Computed values

Calculations on Tl2SeO4 (space group Pnma) with r²SCAN+rVV10 yield an enthalpy of formation of -0.93 eV/atom. When it is measured, the formation enthalpy is -151 kcal/mol, or -0.935 eV/atom (298 K).
With r²SCAN+rVV10, we obtain for hexagonal BaAgBi (space group P6₃/mmc, no. 194) an enthalpy of formation of -0.79 eV/atom.
Calculations on trigonal rubidium aluminum tungstate (RbAlW₂O₈) (space group P3̄m1, no. 164) with r²SCAN+U yield an enthalpy of formation of -2.49 eV/atom.
Calculations on OsSe2 (space group Pa-3) with DFT (r2SCAN) yield an enthalpy of formation of -0.27 eV/atom. Measurements on OsSe2 (Pa-3) find a formation enthalpy of -120.1 kJ/mol (298.15 K).
With DFT (r2SCAN), we obtain for tetragonal Li₄WO₅ (space group I4, no. 79) an enthalpy of formation of -2.36 eV/atom.
With r²SCAN+U, we obtain for Gd2TiO5 (space group Pnma) an enthalpy of formation of -3.71 eV/atom.
With DFT (r2SCAN), we obtain for cubic Fe₁₃Sb₃ (space group Pm3̄m, no. 221) an enthalpy of formation of 0.09 eV/atom.
With HSE06+D3, we obtain for trigonal AlSiCN (space group P3m1, no. 156) an enthalpy of formation of -0.94 eV/atom.
Calculations on monoclinic La₂Ir₂In (space group C2/c, no. 15) with DFT (r2SCAN) yield an enthalpy of formation of -0.79 eV/atom.
Calculations on Y2Be2SiO7 (space group P-421m) with DFT (LDA) yield an enthalpy of formation of -3.54 eV/atom.
Calculations on tetragonal Zn₂GeSiP₄ (space group I4̄, no. 82) with r²SCAN+rVV10 yield an enthalpy of formation of -0.34 eV/atom.
Calculations on orthorhombic MnCo₂Al₈ (space group Cmmm, no. 65) with DFT (r2SCAN) yield an enthalpy of formation of -0.17 eV/atom.
Calculations on Li2PdSb (space group Fm-3m) with r²SCAN+rVV10 yield an enthalpy of formation of -0.52 eV/atom.
Calculations on rhombohedral Zr₃Ta₂C₅ (space group R3̄m, no. 166) with DFT (PBEsol) yield an enthalpy of formation of -0.86 eV/atom.
With hybrid DFT (HSE06), we obtain for triclinic Ba₇SrW₈N₂₄ (space group P1, no. 1) an enthalpy of formation of -0.59 eV/atom.
Calculations on hexagonal V₂AlN (space group P6₃/mmc, no. 194) with DFT (r2SCAN) yield an enthalpy of formation of -0.90 eV/atom.
With r²SCAN+rVV10, we obtain for rhombohedral Pr₄EuN₅ (space group R3̄m, no. 166) an enthalpy of formation of -1.49 eV/atom.
With DFT (r2SCAN), we obtain for rhombohedral LiFe₆Ge₅ (space group R3̄m, no. 166) an enthalpy of formation of -0.10 eV/atom.
Calculations on A15 V₃Ge (space group Pm3̄n, no. 223) (spin-unpolarized) with DFT (r2SCAN) yield an enthalpy of formation of -0.38 eV/atom. Experiment gives V3Ge (cubic, Pm-3n) a formation enthalpy of -141.2 kJ/mol, or -0.3659 eV/atom (298 K).
With r²SCAN+rVV10, we obtain for tetragonal CaCu₄Al₈ (space group I4/mmm, no. 139) an enthalpy of formation of -0.28 eV/atom.
Calculations on orthorhombic Hg₂ZnO₃ (space group Cmc2₁, no. 36) with DFT (r2SCAN) yield an enthalpy of formation of -0.70 eV/atom.
With r²SCAN+rVV10, we obtain for orthorhombic antiperovskite Ba₃SiO an enthalpy of formation of -1.45 eV/atom.
Calculations on tetragonal Pt₈In (space group I4/mmm, no. 139) with DFT (r2SCAN) yield an enthalpy of formation of -0.19 eV/atom.
Calculations on orthorhombic Rb₃Au₇ (space group Cmmm, no. 65) with DFT (r2SCAN) yield an enthalpy of formation of -0.31 eV/atom.